Compound; Space group; Method; Interband part of Im ε(ω) at a photon energy of 3 eV; Interband part of Im ε(ω) at a photon energy of 5 eV
TiRhIrZn; F-43m; r2SCAN; 23; 9.7